formula & case & theory & remark & energy relative to AbCaB CaBcA stacking [meV per unit cell] & distance from the top atomic plane of the lower layer to the bottom atomic plane of the upper layer [Å] \\
\hline
a parallel bilayer of Bi2Se3 in AbCaB AbCaB stacking & sites lettered from the bottom, anions in capitals & optB86b-vdW & not checked against measurements; sensitive to the choice of valence shells & 38.14 & 2.905 \\
parallel bilayer of Bi2Te3 midway between AbCaB CaBcA and AbCaB AbCaB stacking & stacking listed bottom to top, anions in uppercase & optB86b-vdW & not checked against measurements; sensitive to the choice of valence shells & 60.67 & 3.095 \\